First-principles data

| formula | symmetry | case | functional | result |
|---|---|---|---|---|
| 2H-SnS2 | P-3m1 | -3% uniaxial strain along [1-100] | r²SCAN+D3(BJ) | volume 23 Å³/atom |
| NaRhTe₂ | R3̄m | - | PBEsol+DMFT | calculated band gap 0.4 eV |